Within DFT (PBEsol), a neutral Ag-on-Zn antisite (next to 11 Zn) in HfAgZn14 in Amm2 (32-atom cell) is found to have an electronic DOS in a window of about ±0.4 eV centered on the Fermi energy of 0.295 states/eV per atom. a (100)-oriented InPd7Sb2 surface in I4/mmm (t_film = 6.0 Å) was studied in r2SCAN meta-GGA, where its WF equals 4.44 eV. The O(F) defect in F6GeTl2 in Fm-3m (1 of 24 replaced) was studied in DFT (PBEsol), where its substitutional energy equals 3.50 eV. a (110)-oriented ordered SrMg0.5Zn0.5 surface in P4/mmm (t_film = 8.2 Å) was studied in rev-vdW-DF2 (remark: doubtful: it includes the strain energy of another functional's geometry), where its surface energy γ equals 0.60 J m-2.